Relaxed structures from a DFT study of the aqueous equilibrium [TaO(OH)3(H2O)2] + C6H13NO4 ⇌ [Ta(C6H10NO4)(OH)2(H2O)] + 3 H2O; ligand, in any protonation state: bicinate

They can include metastable forms and fragments. Learned potentials proposed many of the starting structures.

A dissolved species (6 C, 12 H, 1 N, 6 O and 1 Ta atoms, singlet), relaxed in B3LYP-D4 in a continuum of water:
26
pbc="F F F"
Ta 1.376 -0.486 -0.817
N -0.649 0.009 0.344
C -1.699 -0.112 -0.705
C -1.193 0.612 -1.947
O 0.166 0.248 -2.136
C -0.73 -1.045 1.392
C 0.65 -1.168 2.026
O 1.608 -1.163 0.978
C -0.609 1.373 0.934
C 0.689 2.122 0.66
O 1.577 1.489 -0.035
O 0.841 3.264 1.097
H -2.662 0.291 -0.354
H -1.823 -1.181 -0.926
H -1.259 1.707 -1.833
H -1.789 0.324 -2.828
H -1.508 -0.81 2.135
H -0.992 -1.988 0.893
H 0.861 -0.326 2.707
H 0.727 -2.102 2.605
H -1.437 1.982 0.544
H -0.743 1.321 2.023
O 1.077 -2.3 -1.466
O 3.15 -0.205 -1.516
H 0.697 -2.462 -2.343
H 3.67 0.608 -1.432

A dissolved species (6 C, 14 H, 1 N, 7 O and 1 Ta atoms, singlet), relaxed in B3LYP-D4 in a continuum of water:
29
pbc="F F F"
Ta 1.096 0.831 0.284
N -0.55 -0.828 -0.322
C -1.635 -0.078 -1.03
C -1.764 1.323 -0.444
O -0.462 1.857 -0.318
C 0.136 -1.779 -1.232
C 1.019 -0.974 -2.175
O 1.621 0.076 -1.443
C -1.059 -1.494 0.892
C -1.055 -0.538 2.072
O -0.237 0.456 1.957
O -1.753 -0.742 3.068
H -1.352 0.009 -2.085
H -2.581 -0.638 -0.972
H -2.267 1.311 0.538
H -2.369 1.953 -1.116
H 0.757 -2.436 -0.61
H -0.591 -2.399 -1.782
H 0.438 -0.544 -3.01
H 1.795 -1.624 -2.612
H -2.062 -1.919 0.737
H -0.38 -2.316 1.162
O 2.458 2.176 -0.227
O 1.475 2.254 2.038
O 2.126 -0.561 1.213
H 2.806 2.056 -1.123
H 1.78 3.147 1.808
H 0.73 2.34 2.656
H 1.88 -0.918 2.078

A dissolved species (6 C, 14 H, 1 N, 7 O and 1 Ta atoms, singlet), relaxed in B3LYP-D4 in a continuum of water:
29
pbc="F F F"
Ta -0.005 1.348 0.88
N 0.245 -0.524 -0.7
C 0.86 -1.644 0.084
C 0.469 -1.562 1.556
O 0.483 -0.205 1.94
C -1.058 -0.9 -1.309
C -2.135 -0.989 -0.255
O -1.976 0.187 0.562
C 1.188 -0.087 -1.75
C 2.284 0.765 -1.133
O 1.966 1.33 -0.012
O 3.371 0.915 -1.692
H 1.949 -1.544 0.007
H 0.58 -2.613 -0.359
H 1.195 -2.131 2.159
H -0.527 -1.989 1.749
H -0.97 -1.855 -1.85
H -1.321 -0.12 -2.035
H -3.129 -0.98 -0.723
H -2.045 -1.887 0.37
H 0.657 0.546 -2.475
H 1.616 -0.942 -2.296
O -1.389 2.024 2.133
O 1.016 2.743 1.832
O -0.594 2.299 -0.7
H -2.556 0.177 1.341
H -1.111 2.75 2.711
H 1.927 2.831 1.514
H -0.99 2.057 -1.547

A dissolved species with 12 outer waters (6 C, 36 H, 1 N, 18 O and 1 Ta atoms, singlet), relaxed in B3LYP-D4 in a continuum of water:
62
pbc="F F F"
Ta 0.419 1.364 -0.037
N -0.689 2.942 1.404
C -1.389 3.834 0.444
C -0.4 4.192 -0.664
O 0.317 3.02 -1.026
C -1.589 2.09 2.224
C -0.782 0.891 2.704
O -0.064 0.354 1.594
C 0.288 3.679 2.24
C 1.723 3.2 2.071
O 1.911 2.265 1.19
O 2.627 3.695 2.742
H -2.231 3.27 0.022
H -1.783 4.735 0.942
H 0.32 4.959 -0.331
H -0.937 4.589 -1.54
H -2.407 1.75 1.576
H -2.017 2.653 3.069
H -0.061 1.176 3.49
H -1.451 0.124 3.122
H 0.027 3.598 3.305
H 0.271 4.751 1.996
O 1.754 0.357 -0.883
O -1.207 0.743 -0.898
H 1.95 -0.175 -1.726
H -1.937 0.172 -0.538
O -1.248 -2.182 1.334
H -0.806 -2.651 0.584
H -0.74 -1.348 1.423
O 2.468 -3.26 0.45
H 2.385 -2.516 1.112
H 2.684 -4.05 0.967
O 4.146 0.658 1.626
H 4.568 0.445 0.78
H 3.449 1.315 1.402
O 3.745 -2.988 -1.962
H 3.34 -3.114 -1.07
H 3.704 -3.859 -2.384
O -0.597 -1.406 -2.72
H -0.719 -0.611 -2.163
H -1.498 -1.81 -2.762
O -2.299 2.014 -3.094
H -2.238 1.356 -3.802
H -1.89 1.571 -2.315
O 0.029 -3.353 -0.803
H -0.021 -2.637 -1.476
H 0.942 -3.351 -0.429
O -3.119 -2.501 -2.437
H -2.859 -3.394 -2.114
H -3.266 -1.978 -1.619
O 2.15 -1.045 -3.008
H 2.697 -1.813 -2.702
H 1.233 -1.376 -3.095
O 2.213 -1.253 2.227
H 1.405 -0.73 2.043
H 2.951 -0.624 2.047
O -2.09 -4.938 -1.506
H -2.531 -5.271 -0.71
H -1.27 -4.499 -1.181
O -3.138 -0.942 -0.094
H -3.886 -0.625 0.433
H -2.558 -1.466 0.525

A dissolved species with 12 outer waters (6 C, 36 H, 1 N, 18 O and 1 Ta atoms, singlet), relaxed in B3LYP-D4 in a continuum of water:
62
pbc="F F F"
Ta 0.011 1.009 0.009
N -1.207 2.851 0.989
C -1.958 3.437 -0.153
C -1.006 3.524 -1.336
O -0.306 2.286 -1.421
C -2.078 2.194 1.998
C -1.224 1.198 2.77
O -0.435 0.484 1.828
C -0.281 3.83 1.614
C 1.174 3.388 1.579
O 1.44 2.349 0.87
O 2.032 4.029 2.201
H -2.78 2.75 -0.394
H -2.382 4.42 0.107
H -0.272 4.338 -1.213
H -1.563 3.701 -2.269
H -2.867 1.658 1.453
H -2.551 2.933 2.664
H -0.555 1.703 3.487
H -1.861 0.497 3.331
H -0.567 4.022 2.658
H -0.337 4.795 1.089
O 1.619 0.056 -0.437
O -1.251 -0.241 -0.741
H 1.593 -0.761 -1.01
H -1.411 -1.124 -0.295
O 3.838 -0.048 1.229
H 3.072 0.086 0.627
H 3.932 0.793 1.734
O -1.757 -3.41 -3.83
H -2.721 -3.352 -3.741
H -1.438 -2.479 -3.774
O -0.629 -0.955 -3.335
H -0.956 -0.68 -2.446
H -0.334 -0.11 -3.75
O 0.214 1.568 -4.053
H 0.108 1.865 -3.12
H 1.167 1.619 -4.225
O 0.362 -6.787 -1.226
H 0.655 -7.105 -2.093
H 0.107 -5.845 -1.38
O -0.383 -4.15 -1.542
H -0.936 -3.986 -2.346
H 0.382 -3.544 -1.663
O 2.976 -2.329 2.446
H 3.314 -3.04 1.881
H 3.327 -1.493 2.041
O 1.456 -2.093 -2.033
H 2.253 -2.266 -2.558
H 0.791 -1.705 -2.661
O 0.211 -2.123 2.493
H 0.053 -1.167 2.334
H 1.19 -2.231 2.438
O 4.195 2.324 2.673
H 5.019 2.765 2.415
H 3.483 2.976 2.47
O -1.518 -2.623 0.443
H -1.169 -3.245 -0.242
H -0.829 -2.575 1.153
O -3.818 -1.482 1.538
H -3.536 -0.558 1.6
H -3.054 -1.939 1.125

A dissolved species with 12 outer waters (6 C, 38 H, 1 N, 19 O and 1 Ta atoms, singlet), relaxed in B3LYP-D4 in a continuum of water:
65
pbc="F F F"
Ta 0.087 -0.347 -0.36
N -1.067 -2.363 -0.961
C -2.289 -1.944 -1.714
C -2.809 -0.626 -1.161
O -1.701 0.25 -1.041
C -0.136 -3.139 -1.822
C 0.545 -2.168 -2.773
O 0.846 -0.975 -2.067
C -1.424 -3.103 0.266
C -1.72 -2.131 1.389
O -1.182 -0.969 1.25
O -2.396 -2.459 2.372
H -2.005 -1.794 -2.762
H -3.049 -2.739 -1.672
H -3.302 -0.75 -0.183
H -3.551 -0.198 -1.852
H 0.608 -3.603 -1.164
H -0.672 -3.934 -2.365
H -0.099 -1.916 -3.632
H 1.471 -2.614 -3.169
H -2.27 -3.786 0.102
H -0.56 -3.7 0.593
O 0.816 1.385 -1.045
O 0.479 0.956 1.371
O 1.383 -1.52 0.527
H 0.861 1.508 -2.016
H 0.417 1.939 1.27
H 0.261 0.695 2.31
H 1.275 -1.805 1.471
O 0.395 3.531 0.55
H 0.55 2.954 -0.236
H 1.299 3.842 0.793
O 3.095 4.024 1.012
H 3.343 3.203 0.516
H 3.359 3.853 1.929
O 3.495 1.764 -0.519
H 2.523 1.65 -0.655
H 3.749 0.971 0.01
O -2.613 -0.262 4.076
H -2.601 -1.066 3.505
H -3.031 0.434 3.514
O 1.114 -2.21 3.143
H 1.969 -2.352 3.576
H 0.767 -1.365 3.518
O 3.978 -0.626 0.771
H 3.056 -0.968 0.668
H 4.112 -0.564 1.729
O 1.269 1.908 -3.833
H 2.066 1.341 -3.69
H 1.599 2.817 -3.893
O -2.404 2.593 0.306
H -1.561 3.03 0.522
H -2.143 1.789 -0.199
O 3.207 0.146 -2.972
H 3.526 0.692 -2.227
H 2.418 -0.315 -2.6
O 0.003 0.204 3.87
H -0.979 0.08 4.024
H 0.329 0.765 4.59
O -3.78 1.663 2.48
H -4.082 2.444 2.967
H -3.251 2.02 1.721
O -1.5 1.34 -3.634
H -1.533 0.991 -2.718
H -0.553 1.533 -3.776

A dissolved species with 12 outer waters (6 C, 38 H, 1 N, 19 O and 1 Ta atoms, singlet), relaxed in B3LYP-D4 in a continuum of water:
65
pbc="F F F"
Ta 0.16 -0.247 -1.223
N -1.242 -2.066 -1.974
C -2.519 -1.428 -2.426
C -2.815 -0.197 -1.581
O -1.618 0.552 -1.494
C -0.529 -2.714 -3.105
C 0.078 -1.62 -3.964
O 0.61 -0.621 -3.109
C -1.477 -3.012 -0.864
C -1.471 -2.278 0.459
O -0.866 -1.144 0.442
O -1.98 -2.767 1.476
H -2.388 -1.112 -3.468
H -3.34 -2.16 -2.389
H -3.165 -0.466 -0.57
H -3.603 0.406 -2.057
H 0.267 -3.335 -2.676
H -1.209 -3.361 -3.682
H -0.669 -1.158 -4.632
H 0.877 -2.037 -4.597
H -2.41 -3.578 -0.999
H -0.646 -3.732 -0.822
O 1.143 1.421 -1.713
O 0.581 0.827 0.68
O 1.552 -1.552 -0.708
H 1.344 1.485 -2.659
H 1.097 1.668 0.659
H -0.187 0.941 1.335
H 1.614 -1.811 0.233
O -2.279 3.107 -0.622
H -2.911 2.786 0.062
H -1.935 2.269 -1.004
O -1.359 1.164 2.381
H -1.132 1.953 2.932
H -1.438 0.368 2.973
O -0.785 3.6 3.448
H -0.612 3.96 2.537
H 0.056 3.692 3.921
O -3.792 1.855 1.345
H -4.241 2.399 2.009
H -2.949 1.564 1.776
O -1.643 -1.153 3.745
H -1.768 -1.744 2.966
H -0.754 -1.393 4.1
O 4.657 -0.97 1.7
H 4.548 -0.679 0.763
H 5.057 -0.214 2.155
O 0.924 -1.79 4.586
H 1.369 -1.589 3.722
H 1.278 -1.14 5.21
O -0.393 4.447 0.887
H 0.475 4.076 0.625
H -1.051 3.96 0.329
O 1.951 -1.294 2.123
H 2.926 -1.156 2.053
H 1.549 -0.476 1.769
O 3.998 -0.269 -0.907
H 3.773 0.67 -0.822
H 3.125 -0.731 -0.854
O 3.34 -0.373 -3.753
H 3.748 -0.331 -2.866
H 2.381 -0.432 -3.552
O 1.956 3.12 0.138
H 2.911 3.203 0.279
H 1.831 2.64 -0.722
